Computed values

WNb3B4 (No. 8) was studied in DFT-HSE06 (remark: without LO-TO splitting), where its highest Γ-point phonon frequency equals 653 1/cm.